Q: What does PBEsol + Landauer transport give for P substituting for Si at the Σ3 (112)[1-10] symmetric tilt grain boundary in fluorite CoSi2 (2.89 solute atoms per nm²) (remark: the same calculation in r2SCAN missed its lab check on pure metals' clean boundaries; the solute hardly binds there; the solute's site lies off the boundary plane; may not be converged)?
A: The specific resistance added to the clean boundary's is 0.19 fΩ m², the specific resistance is 1.79 fΩ m², the mean electron reflection probability is 59.5 % and the Landauer conductance per area is 0.3314 ×10¹⁵ S/m².

Task: estimate the LAK + Landauer transport result for O incorporated interstitially at a (011) twin boundary (TB) in MnP-type NiSi (1.51 solute atoms per nm²) (remark: the same calculation in r2SCAN missed its lab check on pure metals' clean boundaries; may not be converged).
Answer: specific resistance added to the clean boundary's 0.61 fΩ m², specific resistance 2.49 fΩ m², mean electron reflection probability 58.2 % and Landauer conductance per area 0.2336 ×10¹⁵ S/m²

Q: What does LAK + Landauer transport give for the fcc Cu Σ13 (510)[001] symmetric tilt GB with Mg at the boundary (substituting for Cu, 3.07 solute atoms per nm²) (remark: the same calculation in r2SCAN missed its lab check on pure metals' clean boundaries; may not be converged)?
A: The specific resistance added to the clean boundary's is 0.014 fΩ m², the specific resistance is 0.130 fΩ m², the mean electron reflection probability is 12.8 % and the Landauer conductance per area is 0.9827 ×10¹⁵ S/m².

Q: What does r²SCAN + Landauer transport give for Mg solute at the fcc Rh Σ5 (001) twist boundary (substituting for Rh, 2.77 solute atoms per nm²) (remark: this method missed its lab check on pure metals' clean boundaries; may not be converged)?
A: The specific resistance added to the clean boundary's is 0.133 fΩ m², the specific resistance is 0.531 fΩ m², the mean electron reflection probability is 55.8 % and the Landauer conductance per area is 1.052 ×10¹⁵ S/m².